Computed values

cubic IrNaO₃ (Fd3̄m) | GGA-PBE | density: 6.70 g/cm³ | energy above competing phases: 15 meV/atom | cohesive energy: 4.61 eV/atom | states at Fermi level: 0.80 per eV per atom
trigonal FeC₂N₂ (P3̄1m) | r²SCAN | net moment: 0.00 μB/atom
monoclinic ordered Y₂MgSe₁.₅S₂.₅ (Cm) | r²SCAN | energy of formation: -2.11 eV/atom
rhombohedral TaEuBa₂O₆ (R3̄) | r²SCAN | theoretical band gap: 0.57 eV
orthorhombic CuPdFe (Imm2) | GGA-PBE | volume: 13.2 Å³/atom
VO (Pmmn) | r2SCAN linear response | magnon speed by linear response: 92.9 km/s
Na2FeCl4 (Pbam) | r2SCAN+U | largest atomic moment: 3.61 μB | magnetisation: 0.00 T | lead of parallel spins over the best other order: -1 meV per magnetic atom
MnHAsO3 (C2/m) | r2SCAN+U | largest atomic moment: 4.17 μB | magnetisation: 0.00 T | lead of parallel spins over the best other order: -47 meV per magnetic atom
trigonal CrLiSe₂ (P3̄m1) | r2SCAN+rVV10 | energy of formation: -1.12 eV/atom
tetragonal CeLa₂Te₂Br₅ (I4/mmm) | r2SCAN+U | energy of formation: -2.01 eV/atom
orthorhombic FeTlCs₂O₄ (C222₁) | r²SCAN | volume: 20.8 Å³/atom
hexagonal yttrium trihydroxide | r²SCAN | theoretical least direct gap: 4.42 eV
hexagonal FeBa₃N₃ (P6₃/m) | r²SCAN | size of the spin polarisation at Fermi level: 0.0 %
tetragonal magnesium germanium diphosphide (MgGeP₂) (P4₁2₁2) | r2SCAN+rVV10 | density: 2.89 g/cm³ | energy above competing phases: 87 meV/atom | cohesive energy: 3.56 eV/atom; vs expt.: MgGeP2 (sphalerite, F-43m): density = 2.92 g/cm³ (298 K, X-ray)
rhombohedral CuCrS₃O₁₂ (R3̄) | r²SCAN | net moment: 0.06 μB/atom
NaSr2GdTe4 (Cmmm) | r²SCAN | largest atomic moment: 7.03 μB | magnetisation: 0.00 T | lead of parallel spins over the best other order: -1 meV per magnetic atom